Simulation summary

* TaNi$_{5}$ (space group P$\bar{6}$2m), uniaxial strain ε = -4.5% along [0001]: PBEsol+DMFT largest long-lived d-shell local moment in the paramagnetic state 0.080 Bohr magnetons, largest instantaneous d-shell magnetic moment 1.030 Bohr magnetons, quasiparticle mass enhancement factor m*/m$_{b}$ 1.374
* Fe$_{2}$AlGa$_{3}$O$_{8}$ (space group R$\bar{3}$m): PBEsol+DMFT (remark: not the ground state) largest long-lived d-shell local moment in the paramagnetic state 3.846 Bohr magnetons, largest instantaneous d-shell magnetic moment 3.866 Bohr magnetons
* AgMnO2 (space group C2/m), -1% biaxial strain in the (100) plane: PBEsol+DMFT (remark: not the ground state) largest long-lived d-shell local moment in the paramagnetic state 3.891 Bohr magnetons, largest instantaneous d-shell magnetic moment 3.970 Bohr magnetons
* La$_{3}$RuZn$_{2}$ (space group P4/mmm): PBEsol+DMFT largest long-lived d-shell local moment in the paramagnetic state 0.189 Bohr magnetons, largest instantaneous d-shell magnetic moment 1.505 Bohr magnetons, quasiparticle mass enhancement factor m*/m$_{b}$ 1.061